DFT results

When bulk In2O3 (Ia-3) is measured, the band gap is 2.61 eV.
Task: estimate the LDA result for an In$_2$O$_3$(001) slab (space group #12) (d$_{slab}$ = 19.8 Å).
Answer: computed E$_g$ (direct) 0.656 eV

Q: What does rev-vdW-DF2 give for an AlGa$_4$PSb$_4$(100) slab (space group #44) (d$_{slab}$ = 4.2 Å)?
A: The computed E$_g$ (direct) is 0.485 eV.

Q: What does HISS+SOC give for Li$_2$TeCl$_6$ (space group #162)?
A: The computed E$_g$ (direct) is 3.543 eV and the directional harmonic mean hole mass ⟨1/m$_h$*⟩⁻¹ is 1.917 mₑ.

Task: estimate the HSE03 result for SiAsS (space group #2).
Answer: computed E$_g$ (direct) 2.459 eV and directional harmonic mean hole mass ⟨1/m$_h$*⟩⁻¹ 1.135 mₑ